Computed values

Compound  Symmetry  System  Functional  Remark  Result
HgS3Sn2 (100)  I4/mmm  3.9 Å film  HSE  -  electron affinity 3.72 eV
AlSc2Zn (110)  P4/mmm  4.7 Å film  r²SCAN  -  mean distance to the nearest neighbour 2.870 Å; distance between the film's outermost nuclei 2.828 Å; shortest distance between two atoms 2.859 Å
Cu2HgSe2SiTe2 (110)  Fmm2  8.9 Å film  r2SCAN+D3(BJ)  doubtful: it includes the strain energy of another functional's geometry  surface energy 0.62 J/m2
HfSe4Ti  Imma  neutral F interstitial defect, 24-atom cell, from the pure elements  HSE  doubtful: it includes the strain energy of another functional's geometry  formation energy 0.20 eV
Br2Cl4K2Mn (101)  I4/mmm  5.7 Å film  HISS  -  net magnetic moment 0.33 μB/atom
Al4Ca3Pd4  I-42m  -  LDA  -  density of states within about 0.4 eV of the Fermi level 0.480 states/eV per atom
AlMnNiRh (110)  F-43m  8.3 Å film  vdW-DF-cx  -  work function 4.57 eV
AlAuCa (100)  P4/nmm  15.0 Å film  HSE  doubtful  density of states within about 0.2 eV of the Fermi level 0.469 states/eV per atom
CoNi2Pt3 (100)  C2/m  12.9 Å film  MS1  -  work function 4.98 eV
alpha-diplatinum silicide  -  substitutional Co impurity at the Pt site, 1 in 16  HSE  doubtful: the cell's symmetry or starting geometry may have kept it from a lower structure  density of states within about 0.4 eV of the Fermi level 0.352 states/eV per atom
N15OPd8  P1  middle pair  r2SCAN+rVV10  -  interaction energy of the pair (negative for attraction) -0.046 eV
MgZn2Zr (110)  P4/mmm  10.9 Å film  r²SCAN  -  density of states within about 0.2 eV of the Fermi level 0.660 states/eV per atom
O4PtSn  C2/m  -  rVV10  -  lowest optical phonon at the zone centre (negative if imaginary) 106.0 cm⁻¹
WMo4Ge10  Fmmm  (001) surface, 11.7 Å film  HSE  doubtful: it includes the strain energy of another functional's geometry  surface energy 2.06 J/m2
AcFeH6Na  P3m1  neutral Na vacancy defect, 54-atom cell, from the pure elements  MS0  doubtful: it includes the strain energy of another functional's geometry  formation energy 1.98 eV
BiInSe3  Pnma  (010) surface, 8.2 Å film  GGA-PBEsol  -  electron affinity 4.37 eV
Ba6IrPt2  R-3  -  vdW-DF-C09  -  density of states within about 0.4 eV of the Fermi level 0.609 states/eV per atom
BaPdSb2  P21/m  -  GGA-PBEsol  -  density of states within about 0.4 eV of the Fermi level 0.377 states/eV per atom
MnFe4Pt2Ni3  P4mm  -  r2SCAN+rVV10  doubtful: it includes the strain energy of another functional's geometry  formation energy -0.20 eV/atom
Au2Ba2OSr2  I4/mmm  -  MACE-MPA-0 (machine-learned potential)  -  formation energy -1.09 eV/atom
Hf3Zr3CN5  Pmm2  neutral O interstitial, 24-atom cell  SCAN  -  density of states within about 0.4 eV of the Fermi level 0.234 states/eV per atom
KNaNbOF5  P4/nmm  (100) surface, 8.9 Å film  r²SCAN  -  surface energy 0.30 J/m2
Mg11PtSr  C2/m  -  r²SCAN  -  lattice constant a 5.722 Å; lattice constant b 14.38 Å; lattice constant c 7.767 Å
Hf3N6Ti2Zr  P4/mmm  neutral antisite Zr on the Ti sublattice, 48-atom cell, from the pure elements  r²SCAN  -  formation energy -0.05 eV